DFT results

Compound & Space group & Functional & Result \\
\hline
Th4B2C4O & C2/m & DFT (r2SCAN) & spin polarisation of the current, negative for the minority spin 0.00 %; lowest plasma frequency of any direction 1.68 eV; highest plasma frequency of any direction 2.37 eV; resistivity times mean free path 39.7 10⁻¹⁶ Ω m²; resistivity times mean free path, along the best axis 33.1 10⁻¹⁶ Ω m²; resistivity times mean free path, along the worst axis 57.3 10⁻¹⁶ Ω m² \\
Y2Ge3 & Immm & r2SCAN, from the optical spectrum & plasma energy of the free electrons 3.86 eV \\
Mg$_3$Ni$_2$O$_6$ & No. 12 & Meep, on r2SCAN with the gap of HSE06 & wire-grid extinction ratio at 365 nm 6.8 dB; wire-grid transmittance at 365 nm 83 % \\
LiSc$_3$Ru$_2$ & No. 164 & DFT (r2SCAN) & volume 17 Å³/atom \\
Sc$_3$Ni$_4$Ge$_2$Si$_2$ & No. 71 & DFT (r2SCAN) & mean linear thermal expansion at 300 K in the full quasi-harmonic approximation by r2SCAN 11.4 10⁻⁶/K; share of the positive part of the expansion at 300 K that modes with a negative Grüneisen parameter cancel, by r2SCAN 0.00 %; mismatch between 21 × 10⁻⁶/K and the mean linear thermal expansion at 300 K by r2SCAN 10.2 10⁻⁶/K \\
Bi$_2$Sn$_2$Te$_5$ & No. 164 & r2SCAN+rVV10 & electrons' distance to the next band at their edge 0.19 eV; holes' least distance to the next band, among the states near their edge 0.29 eV; hole mass in the lightest direction 0.24 mₑ; hole mass in the heaviest direction 0.71 mₑ; distance from the holes' edge to the other spin's 0.00 eV; holes' distance to the next band at their edge 0.53 eV \\
MgZn$_2$Se$_3$ & No. 9 & hybrid DFT (HSE06) & theoretical least direct gap 2.73 eV; theoretical band gap with spin-orbit coupling 2.60 eV; density 4.48 g/cm³; energy above competing phases 11 meV/atom \\
Bi2Ge2S5 & Pnma & r2SCAN+rVV10 & electrons' distance to the next band at their edge 0.00 eV; holes' least distance to the next band, among the states near their edge 0.00 eV; hole mass in the lightest direction 0.76 mₑ; hole mass in the heaviest direction 1.77 mₑ; distance from the holes' edge to the other spin's 0.00 eV; holes' distance to the next band at their edge 0.04 eV \\